ScCu4ZnAl2 (space group P4/mmm), Si substituting for Al (8-fold site), 1 in 8 by vdW-DF-cx → density of states within about 0.4 eV of the Fermi level 0.389 states/eV per atom
BaNiIrAs2 (barium nickel iridium arsenide) (space group F222) by r2SCAN meta-GGA → density of states within about 0.4 eV of the Fermi level 0.720 states/eV per atom
La3Y3ScSe8 (lanthanum yttrium scandium selenide) (space group R-3m), neutral lanthanum vacancy defect, simulation box of 30 atoms by r²SCAN+SOC → density of states within about 0.4 eV of the Fermi level 0.428 states/eV per atom
Sr-Ca-Rh compound Sr3CaRh8 (space group Cm), neutral strontium vacancy defect (next to 3 Ca, 12 Rh and 1 Sr), simulation box of 36 atoms by r2SCAN meta-GGA (remark: doubtful: the average over energy may be far from the value at the Fermi level itself, and can even change the other way) → density of states within about 0.4 eV of the Fermi level 1.052 states/eV per atom
In-Ga-Sn compound In9GaSn2 (space group P4/mmm), neutral antisite gallium on the indium sublattice (site 3 of 4), simulation box of 24 atoms by DFT (PBEsol) → density of states within about 0.4 eV of the Fermi level 0.485 states/eV per atom
Ti-Cu compound TiCu2 (space group Fd-3m) by DFT-LDA → density of states within about 0.4 eV of the Fermi level 1.246 states/eV per atom, spin polarisation near the Fermi level 30.02 %, largest spin moment on one atom 0.972 μB
Ba-Ag-Ga-Sn compound Ba2Ag3GaSn4 (space group P-4m2), silver-site indium (4-fold site), site fraction 1/12 by SG4 → density of states within about 0.4 eV of the Fermi level 0.380 states/eV per atom
YCu6Ge2 (yttrium copper germanide) (space group P4/mmm) by r2SCAN meta-GGA → density of states within about 0.4 eV of the Fermi level 0.310 states/eV per atom
TaNb4Se2S2 (space group C2/m), neutral S interstitial, 27-atom cell by rMS-RPBEl → density of states within about 0.4 eV of the Fermi level 0.483 states/eV per atom
Si4GeSn3 (space group Cmm2), neutral silicon vacancy defect (next to 1 Ge, 2 Si and 1 Sn), simulation box of 32 atoms by rev-vdW-DF2 → density of states within about 0.4 eV of the Fermi level 0.219 states/eV per atom
Ta2NbB6 (tantalum niobium boride) (space group P-31m) by DFT (PBEsol) → density of states within about 0.4 eV of the Fermi level 0.315 states/eV per atom
Ta-Nb compound TaNb7 (space group I4/mmm) by HSE06 hybrid DFT → density of states within about 0.4 eV of the Fermi level 1.203 states/eV per atom
Ba2NiBiO6 (barium nickel bismuth oxide) (space group Fm-3m) by DFT-LDA (remark: doubtful) → density of states within about 0.4 eV of the Fermi level 0.686 states/eV per atom
Sr2NiH5 (strontium nickel hydride) (space group I4mm), neutral hydrogen vacancy defect (site 2 of 2), simulation box of 32 atoms by r2SCAN meta-GGA (remark: doubtful: the cells may be in different spin or electronic states, so their differences needn't come from the stated change) → density of states within about 0.4 eV of the Fermi level 0.081 states/eV per atom
CaCu6O8 (calcium copper oxide) (space group Fm-3m), neutral copper vacancy defect, simulation box of 30 atoms by DFT-LDA → density of states within about 0.4 eV of the Fermi level 0.514 states/eV per atom
NiPS (space group Pca2_1), neutral antisite sulfur on the phosphorus sublattice, simulation box of 24 atoms by HSE06 hybrid DFT → density of states within about 0.4 eV of the Fermi level 0.453 states/eV per atom
Al3Y9S2O (space group P-3m1) by r2SCAN meta-GGA → density of states within about 0.4 eV of the Fermi level 0.610 states/eV per atom
Si3C4 (space group Imm2), carbon-site nitrogen (site 6 of 8), 6.25% N-doped by r2SCAN meta-GGA → density of states within about 0.4 eV of the Fermi level 0.085 states/eV per atom
Fe-Pt-Pd-Ni compound FePtPd2Ni12 (space group Pmm2), neutral antisite platinum on the nickel sublattice (site 4 of 8), simulation box of 32 atoms by optPBE-vdW → density of states within about 0.4 eV of the Fermi level 1.438 states/eV per atom, spin polarisation near the Fermi level -57.87 %, largest spin moment on one atom 2.852 μB
D019 Ir3W, tungsten-site yttrium, 16.7% Y-doped by mBEEF → density of states within about 0.4 eV of the Fermi level 0.458 states/eV per atom
VHfTaC3 (vanadium hafnium tantalum carbide) (space group P3m1) by DFT (PBEsol) → density of states within about 0.4 eV of the Fermi level 0.366 states/eV per atom
Ag-Al compound Ag6Al (space group R-3), neutral silver vacancy defect, simulation box of 28 atoms by rVV10 → density of states within about 0.4 eV of the Fermi level 0.289 states/eV per atom
Ti2Ta4Nb (space group P-1), neutral Ta-on-Nb antisite, 35-atom cell by rev-vdW-DF2 → density of states within about 0.4 eV of the Fermi level 1.423 states/eV per atom
Mg2BiO4 (magnesium bismuth oxide) (space group I4_1/amd), neutral bismuth vacancy defect, simulation box of 28 atoms by r²SCAN+SOC → density of states within about 0.4 eV of the Fermi level 0.306 states/eV per atom
Fe8Pt7Sb (space group C2/m), far pair by r2SCAN meta-GGA → density of states within about 0.4 eV of the Fermi level 0.533 states/eV per atom, spin polarisation near the Fermi level -54.59 %, net spin moment of the cell 53.7 μB, largest spin moment on one atom 3.241 μB, interaction energy of the pair (negative for attraction) 0.065 eV
Nb-Ru-Co-Ag compound NbRuCoAg (space group Pmmm) by WC → density of states within about 0.4 eV of the Fermi level 0.709 states/eV per atom, largest spin moment on one atom 0.759 μB
Ba-Cu compound BaCu (space group R-3m), barium-site lanthanum, site fraction 1/14 by DFT-LDA → density of states within about 0.4 eV of the Fermi level 0.804 states/eV per atom
L12 Rh3Ta (space group Pm-3m), rhodium-site lead, site fraction 1/24 by HSEsol → density of states within about 0.4 eV of the Fermi level 0.360 states/eV per atom
Sc6BSe5 (space group C2/m), S substituting for Se (site 3 of 3), 1 in 15 by r2SCAN meta-GGA → density of states within about 0.4 eV of the Fermi level 0.430 states/eV per atom
V6WMo (space group Amm2), Fe substituting for Mo, 1 in 4 by HSE06 hybrid DFT → density of states within about 0.4 eV of the Fermi level 0.843 states/eV per atom
Ca-Au-Ga-Al compound Ca2Au3Ga4Al (space group C222), gallium-site tin (site 2 of 3), site fraction 1/12 by r2SCAN meta-GGA → density of states within about 0.4 eV of the Fermi level 0.373 states/eV per atom
Pd2MnTe4 (palladium manganese telluride) (space group I4_1/amd), tellurium-site antimony, site fraction 1/16 by r2SCAN meta-GGA → density of states within about 0.4 eV of the Fermi level 0.594 states/eV per atom, spin polarisation near the Fermi level -13.55 %, net spin moment of the cell 12.56 μB, largest spin moment on one atom 3.683 μB